Task: estimate the DFT-r2SCAN result for the interface between Ba3Al and amorphous SiO2 (remark: a learned potential made the glass).
Answer: metal gate effective work function 2.79 eV and metal work function after separation from the dielectric 2.33 eV

Task: estimate the DFT-r2SCAN result for the interface between AuNi and amorphous SiO2 (remark: a learned potential made the glass).
Answer: metal gate effective work function 4.65 eV, metal work function after separation from the dielectric 4.99 eV and work of adhesion Wad for rigid separation 0.180 J/m^2